{"compound": "C3H7N2O4PS", "space_group": "P21/c", "method": "r2SCAN+rVV10", "energy separation between the two highest valence bands [eV]": 0.00}